Calculated properties

Calculations on a (0 0 1) slab of zinc fluoride (ZnF2) (space group Pbcn, #60) (F termination above Zn) with DFT (r2SCAN) yield an outer atoms move out from slab middle (F) of -0.06 Å.
With DFT (r2SCAN), we obtain for a (0 2 1) slab of manganese boride Mn3B (space group Cmcm, #63) (Mn termination above MnB) an outer atoms move out from slab middle (Mn) of -0.04 Å.
With DFT (r2SCAN), we obtain for the (0001) surface of 3R-CaSi2 (space group R-3m) (ending in half a plane of Ca over Si) an outer atoms move out from slab middle (Ca) of -0.20 Å.
With DFT (r2SCAN), we obtain for the (01-12) surface of ZnPtF6 (space group R-3) (ending in half a plane of F over 2 F and ZnPt) an outer atoms move out from slab middle (F) of 0.06 Å.
With DFT (r2SCAN), we obtain for LaNiPN(0 0 1) (space group P4/nmm, #129) (N termination above La) an outer atoms move out from slab middle (N) of -0.01 Å.
With DFT (r2SCAN), we obtain for RbK2TbV2O8(01-11) (space group P-3m1, #164) (a half layer of Rb termination above KO) an outer atoms move out from slab middle (Rb) of -0.51 Å.
Calculations on SrHgGeSe4(1 1 0) (space group Ama2, #40) (2 Se termination above 2 Se and Hg) with r2SCAN+rVV10 yield an outer atoms move out from slab middle (Se) of 0.10 Å.
Calculations on the (100) surface of WMoO4 (space group P-1) (ending in half a plane of Mo over O) with DFT (r2SCAN) yield an outer atoms move out from slab middle (Mo) of -0.39 Å.